Simulation summary

Q: What does r²SCAN give for an O atom (bonded to 2 Ga and 1 Zn; 2.79 Å from the defect) at an O vacancy holding two H (charge +2; as one H on metal and a hydroxyl; the missing O was bonded to 1 In, 1 Ga and 2 Zn; nearest metals Ga at 1.8 Å, In at 2.1 Å, Zn at 2.4 Å, Zn at 2.5 Å and In at 3.5 Å) in InGaZnO4 (amorphous, quench rate = 270 K/ps) (remark: such values missed their lab check; a learned potential made the glass)?
A: The ¹⁷O C_Q is 6.06 MHz and the electric-field-gradient (EFG) asymmetry η is 0.55.